HSE06 hybrid DFT run on Al2GaPdLa, (100)-oriented film, about 9 Å thick ({100} on the underlying tetragonal axes), with Tl for the outermost Al finished: theoretical band gap = 0.0 eV
HSE06 hybrid DFT run on Sc2Se2Te [Immm], Sb dopant on a Te site (Sb_Te), 1 in 9 finished: lattice constant a = 3.975 Å, lattice constant b = 5.365 Å, lattice constant c = 12.65 Å, mean distance from the doped site to its 4 nearest neighbours = 2.940 Å, change in volume per atom = -0.108 %
SevenNet-0 (machine-learned potential) run on Cu5Ge(100) slab [C2/m], 3.8 Å film finished: surface energy = 1.4 J/m2
HSE06 hybrid DFT run on SrRbCl3(001) slab [Pnma], 11.4 Å film finished: surface energy = 0.2 J/m2
HISS run on Na3Ba3PBi2(10-10) slab [P-62m], 21.7 Å film (remark: doubtful: it includes the strain energy of another functional's geometry) finished: surface energy = 0.6 J/m2
SevenNet-0 (machine-learned potential) run on SnNiPdZr [F-43m] finished: elastic constant C11 = 127.1 GPa, elastic constant C12 = 143.3 GPa, elastic constant C44 = 16.49 GPa
DFT-LDA run on Al8Ni4Ca [C2/m], neutral Al vacancy (V_Al) (10-fold site), 26-atom cell, from the pure elements (remark: doubtful: it includes the strain energy of another functional's geometry) finished: formation energy = 2.4 eV
r2SCAN meta-GGA run on AlCu2Ti [Fm-3m], Ga dopant on a Ti site (Ga_Ti), 25% Ga finished: density of states within about 0.4 eV of the Fermi level = 0.406 states/eV per atom